Compound & Space group & System & Theory & Remark & Result \\
\hline
tetragonal perovskite PbTiO₃ & - & Ba at the Pb position (Ba_Pb) & hybrid DFT (HSE06) & - & nearest-neighbour Ba–O distance, charge state 0 2.72 Å; magnitude of the Ba displacement from its lattice site for defect charge 0 0.34 Å \\
a-InGaZnO₄ terminated by OH at an areal density of 6.9 nm⁻² & - & band of the W-O stretch of OH bonded to Ga and W (one mode per cell) at the reacting site after the step O-WF5* + H2O → O-WF4(OH)* + HF (earlier: WF6 binds at O-H and loses F as HF), cell area 1.2 nm² & DFT (PBEsol) & not checked against measurements; one small patch, and a learned potential made the glass; the product may have lower forms & infrared intensity per cell for polarization perpendicular to the surface 7.5 km/mol \\
Ru(0001) with 1 ML of H in fcc sites & - & C atom (in a molecule with no bond to the surface; bonded to N and 2 C) of intact adsorbed aniline, at a coverage of 0.99/nm² & RPBE ΔSCF on r²SCAN+rVV10 geometries & its lab check passed, but had no case like this; a charge-transfer final state, so the main line may lie higher & binding energy of the C 1s photoemission line (zero at the Fermi level, calibrated using one measured line) 285.21 eV \\
GaAs & - & Pd at the Ga position (Pd_Ga), charge 0, spin 3/2, about Td symmetry, nucleus: Pd with 4 As at 2.45 to 2.46 Å, part of the defect and with the most spin & r²SCAN on HSE06 geometries & the ground state is unsure & Voronoi spin population of the atom 0.850 electrons \\
Ir & No. 225 & cleavage fracture on a (111) plane decorated with Zr_Ir substitutional defects, Zr areal density 3.91 nm⁻², i.e. 1 per 4 in-plane primitive cells, uncharged cell, interlayer spacing 2.22 Å at the cut & r²SCAN+rVV10 on r²SCAN geometries & not checked against measurements & relaxed W_sep (total for the two surfaces) 5.63 J m⁻² \\
rhombohedral BaTiO₃ & No. 160 & Er at the Ti position (Er_Ti) & DFT (r2SCAN) & - & nearest-neighbour Er–O distance, charge state +1 2.13 Å; magnitude of the Er displacement from its lattice site for defect charge +1 0.16 Å \\
gas-phase dissociative ionization e⁻ + SiCl4(NHMe2) → SiCl3(NHMe2) + Cl⁺ + 2 e⁻ & - & - & CCSD(T)//ωB97X-D3(BJ) & not checked against measurements & thermochemical threshold at 0 K 17.15 eV \\
splitting of the silicon model compound SiH₂(OH)-SiH₃ at the Si-Si bond by the NH₂O⁻ anion in water & - & 3 additional explicit water molecules, 1 M etchant, associative mechanism & r²SCAN-D4/SMD//B3LYP-D4 & this method missed its lab check; the change with temperature is unreliable & log₁₀(k_TST/s⁻¹) per bond (80 °C, [etchant] = 1 M) 6.9 \\
Si0.5Ge0.5(100)-(2×1), with one H on each dimer atom & - & etch step (*Ge)(*Si)GeH2 → the surface without it + GeH2(g) (GeH2 leaving; once the site has reacted with 1 H2), at the Ge that starts bonded to H at 1.53, H at 1.54, Si at 2.39 and Ge at 2.43 Å, whose 2.39 Å bond breaks, whose 2.43 Å bond breaks, 1.22 nm² cell & HSE06-D3(BJ)//r²SCAN+rVV10 with a ωB97M-V cluster correction & r2SCAN+rVV10 missed its lab check on barriers; no saddle was found; one random arrangement of the alloy & ΔE‡ 4.24 eV \\
gaseous Mo(O)H & - & name: hydridooxomolybdenum & binary-encounter-Bethe (BEB) theory on G0W0 levels//ωB97X-D3(BJ) & not checked against measurements & total electron impact ionisation cross-section at 10 eV 0.244 Å²; total electron impact ionisation cross-section at 12 eV 0.758 Å²; total electron impact ionisation cross-section at 15 eV 1.87 Å²; total electron impact ionisation cross-section at 20 eV 3.63 Å²; total electron impact ionisation cross-section at 30 eV 5.71 Å²; total electron impact ionisation cross-section at 50 eV 7.24 Å² \\
gaseous AlMe2(OH) & - & name: hydroxodimethylaluminium & G0W0@ωB97X-D3(BJ)//ωB97X-D3(BJ) & - & binding energy of occupied level 1, counted from the highest, with levels of like energy grouped 10.2 eV \\
otherwise clean InP(111)A-(2×2) & - & reaction AsH3(g) + CH3* → AsH2* + CH4(g) (exchange with a surface group; the molecule's H atom bonds to the surface group's C atom, and the rest of the molecule stays on the surface) at a surface In atom, neighbouring P capped by H, 1.80 nm² simulation cell & r²SCAN+rVV10 & - & d(H–C) at the TS (bond formed) 1.52 Å; transition-state interatomic distance of the As–H bond broken in the reaction 1.77 Å; transition-state interatomic distance of the In–C bond broken in the reaction 2.37 Å; lower bound on the magnitude of the imaginary frequency at the transition state 1087 cm^-1 \\
Ni(cyclo[C(CHCH3)CHCHCHCH])(EtCp) adsorbed on Ni/Si-terminated NiSi(111) precovered with 1.3 (EtCp) per nm² & - & 1.54 nm² cell & rev-vdW-DF2 & this method missed its lab check on clean surfaces & formation energy relative to Ni(s), CH₄(g) and H₂(g) 12.68 eV \\
amorphous In-Ga-Zn oxide (In:Ga:Zn = 1:4:1) & - & Ga atom (neighbours O at 1.78, 1.93 and 2.11 Å; nearest metal Ga at 2.99 Å; 2.85 Å from the defect) with the most spin in its sphere at an O vacancy holding one H (charge 0; as H on metal; the missing O was bonded to 1 In and 2 Ga; nearest metals Ga at 1.7 Å, In at 2.2 Å, Ga at 2.9 Å, Ga at 3.2 Å and Ga at 3.6 Å) & HSE06 on r²SCAN geometries & not checked against measurements; a learned potential made the glass; it may ionize in a larger cell; this method's Ga and In couplings were 30 to 70% too small in two measured radicals; the isotropic part lacks core polarization; this form is never the stable one in HSE06 & isotropic component of the ⁶⁹Ga hyperfine coupling tensor 3366 MHz; smallest-magnitude principal component of the ⁶⁹Ga HFC tensor 3310 MHz; intermediate-magnitude principal component of the gallium-69 hyperfine interaction 3313 MHz; principal ⁶⁹Ga HFCC (largest in magnitude) 3476 MHz \\
noncentrosymmetric orthorhombic Pca2₁ polymorph of Hf₀.₅Zr₀.₅O₂ & - & (011) film, 0% biaxial strain, Hf₁₆Zr₁₆O₆₄ SQS cell, homogeneous polarization switching via Pbcm with O crossing the cation planes & r²SCAN+rVV10 & not checked against measurements & transition-state energy for polarization switching, relative to the initial polar state 151.0 meV per formula unit; c-axis spontaneous polarization, half the polarization change on switching 67.3 μC/cm²; P_s along the film normal 47.5 μC/cm² \\
pristine copper (111) substrate & - & C atom (bonded to 2 H, O and C; one of 4 alike) of intact adsorbed Si(OEt)4, at a coverage of 0.67/nm² & RPBE ΔSCF on r²SCAN+rVV10 geometries & not checked against measurements & core-level C 1s binding-energy shift (relative to C bonded to 2 H, O and C in gaseous Si(OEt)4, after adding the adsorbate-free surface's work function) -0.62 eV \\